First-principles data

formula & space group & system & theory & remark & specific surface energy [J m⁻²] \\
\hline
As$_{2}$Pd$_{2}$Sr & I4/mmm & (103) face & DFT (r2SCAN) & - & 0.6 \\
Gd$_{2}$NiO$_{4}$ & I4/mmm & (103) face & r2SCAN+U & perhaps lowered by a distortion & 1.0 \\
gudmundite (FeSSb) & - & (100) face, no spin & DFT (r2SCAN) & - & 1.1 \\
F & Cmce & (203) surface & r2SCAN+rVV10 & - & 0.1 \\
La3Ni2Ge2 & Immm & (001) surface, no spin & DFT (PBEsol) & - & 0.6 \\
HgLi$_{2}$Se$_{4}$Sn & I$\bar{4}$2m & (101) face & r2SCAN+rVV10 & - & 0.5 \\
Ca$_{2}$Sn$_{3}$Zn & P6$_{3}$/mmc & (11$\bar{2}$2) face & DFT (r2SCAN) & - & 0.8 \\
BaO$_{6}$SiTe & P312 & (11$\bar{2}$2) face & r2SCAN+rVV10 & - & 1.0 \\
BiNa$_{3}$O$_{4}$ & P2/c & (011) face & DFT (r2SCAN) & - & 0.7 \\
Sr3CaRhO6 & R-3c & (10-11) surface & DFT (r2SCAN) & - & 1.2 \\
lithium orthoborate & P2$_{1}$/c & (110) face & r2SCAN+rVV10 & - & 0.8 \\
In2SnTe & I-42d & (211) surface & DFT (r2SCAN) & - & 0.4 \\
Ti2Mn3Si & P63/mmc & (10-11) surface & DFT (r2SCAN) & - & 2.4 \\
Br$_{2}$I$_{2}$Sn & C2/c & (102) face & r2SCAN+rVV10 & - & 0.1 \\
211 MAX phase vanadium aluminum carbide & - & (10$\bar{1}$1) face & DFT (r2SCAN) & - & 2.5 \\
Ca$_{3}$PSb & Pm$\bar{3}$m & (210) face & r2SCAN+rVV10 & perhaps lowered by a distortion & 0.6 \\
In$_{7}$Te & Cmmm & (100) face & r2SCAN+rVV10 & - & 0.4 \\
Au$_{3}$NiSc$_{4}$ & P4/mmm & (111) face, no spin & DFT (r2SCAN) & - & 1.3 \\
ThSi & Pnma & (210) surface & DFT (PBEsol) & - & 1.3 \\
As$_{3}$Mg$_{2}$PSi$_{2}$ & C2 & (101) face & DFT (r2SCAN) & - & 0.8 \\
GeLa$_{3}$ & P4$_{2}$/n & (111) face & DFT (PBEsol) & - & 1.0 \\
Ca$_{2}$HP & R$\bar{3}$m & (10$\bar{1}$7) face & DFT (r2SCAN) & perhaps lowered by a distortion & 0.5 \\
Al$_{2}$GeTe & I$\bar{4}$2d & (110) face & r2SCAN+rVV10 & - & 0.8 \\
CoV$_{8}$ & R$\bar{3}$ & (0001) face & DFT (r2SCAN) & - & 2.6 \\